First-principles data

Ga1 In1 N3 Sc1 (space group Cc) | r2SCAN | mean electron mass: 0.32 electron masses
Au2 S4 Sn1 Sr1 (space group I222) | r2SCAN | mean electron mass: 0.42 electron masses
Mg3ZnS3Te (space group Pm) | PBEsol | mean electron mass: 0.22 electron masses
As3 B4 Ga1 P1 Sb1 (space group P1) | r2SCAN (remark: doubtful) | mean electron mass: 0.30 electron masses
Au1 Ga1 Se2 (space group I-42m) | r²SCAN-L | mean electron mass: 0.49 electron masses
Ag1 Se2 Y1 (space group P-3m1) | r²SCAN+SOC | mean electron mass: 0.64 electron masses
In3VO4 (space group Imm2) | r2SCAN | mean electron mass: 0.77 electron masses
Be1 Na2 Se4 Sn1 (space group I-42m) | r2SCAN | mean electron mass: 0.23 electron masses
Li12As2BiP (space group Imm2) | PBEsol (remark: doubtful: the gap is so narrow that the bands may be inverted) | mean electron mass: 0.28 electron masses
Cs1 H2 O4 P1 (space group Fdd2) | r2SCAN | mean electron mass: 0.48 electron masses
ordered Mg0.5Zn1.5BiSbN4 (space group P1) | r2SCAN | mean electron mass: 0.69 electron masses
Ba1 Bi2 O4 (space group R-3m), sheet, 1L nanosheet | HISS | mean electron mass: 1.62 electron masses
Bi2 Cs1 O5 Rb1 (space group P1) | mTASK | mean electron mass: 1.41 electron masses
Ti2Ru3Sb2 (space group R3m) | r2SCAN | mean electron mass: 0.69 electron masses
Pb3 S1 Se1 Te2 Zn1 (space group Pm) | PBEsol | mean electron mass: 0.20 electron masses
O4 Pb1 Zr1 (space group I4_1/a) | SOGGA | mean electron mass: 0.37 electron masses
Au2 Se4 Si1 Sr1 (space group I222) | HISS | mean electron mass: 0.26 electron masses
In1 O3 Sb1 (space group R3m) | TASK | mean electron mass: 0.46 electron masses
ordered Mg0.4Zn0.4Cd0.2O (space group Imm2) | r2SCAN | mean electron mass: 0.26 electron masses
In1 S6 Sb3 (space group Cmc2_1) | TASK (remark: doubtful) | mean electron mass: 0.62 electron masses
Mg1 Se4 Ta2 (space group Pnnm) | r2SCAN | mean electron mass: 0.54 electron masses
Ca2GeO4 (space group Fddd) | r2SCAN | mean electron mass: 0.43 electron masses
ordered Hf0.5Zr0.5SnS4 (space group I-4m2) | r²SCAN+D3(BJ)-ATM (remark: doubtful) | mean electron mass: 0.18 electron masses
Mg2 O1 S4 Zn3 (space group C2) | PBEsol | mean electron mass: 0.21 electron masses